Simulation summary

La$_2$IrRhAu (Pm, monoclinic)
functional: r²SCAN+SOC
remark: doubtful: it includes the strain energy of another functional's geometry
energy of mixing from La2Rh2Au and La2Ir2Au in the Cmmm structure: 4.049 meV/atom